Simulation summary

bare W(110) slab, inhibitor layer of 1-hexene (bound by BuCHCH2 → C6H11* + ½ H2), 1.48 nm² of surface per supercell by rev-vdW-DF2//r²SCAN+rVV10 (remark: r2SCAN+rVV10 missed its lab check on layers' densities and losses) → saturation coverage (until sites run out or further molecules gain over 1.9 eV less than the first) 3.4 molecules per nm²
a-HfO2 with an OH site density of 6.7 sites/nm², inhibitor layer of 1,2,4-triazole (bound by triazole + OH* → C2H2N3* + H2O), 1.19 nm² of surface per supercell by optB88-vdW//r²SCAN+rVV10 (remark: r2SCAN+rVV10 missed its lab check on layers' densities and losses; one patch of a glass that a learned potential made) → saturation coverage (until sites run out or further molecules gain over 0.8 eV less than the first) 4.2 molecules per nm²
bare Ru(0001) slab, inhibitor layer of 2,2,6,6-tetramethyl-3,5-heptanedione (enol) (bound by Hthd → C11H19O2* + ½ H2), 1.57 nm² of surface per supercell by optB88-vdW//r²SCAN+rVV10 (remark: r2SCAN+rVV10 missed its lab check on layers' densities and losses) → saturation coverage (until sites run out or further molecules gain over 2.0 eV less than the first) 1.9 molecules per nm²
a-SiO2 with an OH site density of 4.1 sites/nm², inhibitor layer of trimethoxy(propyl)silane (bound by Si(nPr)(OMe)3 + H* → SiC5H13O2* + CH4O), 1.45 nm² of surface per supercell by HSE06-D3(BJ)//r²SCAN+rVV10 (remark: r2SCAN+rVV10 missed its lab check on layers' densities and losses; one patch of a glass that a learned potential made; the slab has a lower form; this layer may not form) → saturation coverage (until sites run out or further molecules gain over 0.6 eV less than the first) 2.1 molecules per nm²
bare Cu(111) slab, inhibitor layer of ethanol (bound by EtOH → C2H5O* + ½ H2), 1.48 nm² of surface per supercell by optB88-vdW//r²SCAN+rVV10 (remark: r2SCAN+rVV10 missed its lab check on layers' densities and losses) → saturation coverage (until sites run out or further molecules gain over 0.5 eV less than the first) 5.4 molecules per nm²
a-Al2O3 with an OH site density of 7.2 sites/nm², inhibitor layer of butanoic acid (bound by nPrCOOH + OH* → C4H7O2* + H2O), 1.11 nm² of surface per supercell by HSE06-D3(BJ)//r²SCAN+rVV10 (remark: r2SCAN+rVV10 missed its lab check on layers' densities and losses; one patch of a glass that a learned potential made; the slab has a lower form) → saturation coverage (until sites run out or further molecules gain over 1.0 eV less than the first) 4.5 molecules per nm²
amorphous Si3N4 with 4.3 NH2 and 4.3 NH per nm², inhibitor layer of chlorotrimethylsilane (bound by SiMe3Cl + H* → SiC3H9* + HCl), 1.16 nm² cell by rev-vdW-DF2//r²SCAN+rVV10 (remark: r2SCAN+rVV10 missed its lab check on layers' densities and losses; one patch of a glass that a learned potential made; the full layer is unfavourable at 200 °C and 100 Pa; the slab has a lower form; this layer may not form) → saturation coverage (until sites run out or further molecules gain over 0.5 eV less than the first) 2.6 molecules per nm²
bare Mo(110) slab, inhibitor layer of hexamethyldisilazane (bound by SiMe3(NHSiMe3) → SiC3H10N* + SiC3H9*), 1.54 nm² of surface per supercell by rev-vdW-DF2//r²SCAN+rVV10 (remark: r2SCAN+rVV10 missed its lab check on layers' densities and losses) → saturation coverage (until sites run out or further molecules gain over 0.8 eV less than the first) 1.3 molecules per nm²
clean TiN(100), inhibitor layer of isopropanol (bound by iPrOH → C3H7O* + ½ H2), 1.78 nm² of surface per supercell by RPBE//r²SCAN+rVV10 (remark: r2SCAN+rVV10 missed its lab check on layers' densities and losses; its electronic state is in doubt) → saturation coverage (until sites run out or further molecules gain over 1.0 eV less than the first) 3.9 molecules per nm²